DFT results

With ωB97X-D3(BJ), we obtain for gaseous AgCl(PH3)⁻ (doublet, anion of: chloro(phosphine)silver) a ZPE correction of 0.664 eV, a lowest harmonic frequency of 38 cm⁻¹ and a largest harmonic wavenumber of 2489 cm⁻¹.
With transition-state theory on optB88-vdW//r2SCAN+rVV10, we obtain for the reaction [C5H14NSi]* + Ta(NMe2)5 → NMe2* + [C5H14NSi]Ta(NMe2)4* (Ta(NMe2)5 = pentakis(dimethylamido)tantalum) at a full inhibitor layer of (dimethylamino)trimethylsilane (bound by SiMe3(NMe2) → SiC5H14N* + ½ H2; 2.0 per nm²) on pristine W(110) (lateral cell area 1.48 nm², under 10 Pa of gas) (remark: not checked against measurements; from a constrained structure, not a true saddle; the final products' energy is unknown; with estimated vibrations) a log10(r_net / s⁻¹) per site at 150 °C, competing reactions neglected of -49.8, a log10(r_net / s⁻¹) per site at 250 °C, competing reactions neglected of -41.5 and a log10(r_net / s⁻¹) per site at 350 °C, competing reactions neglected of -35.8.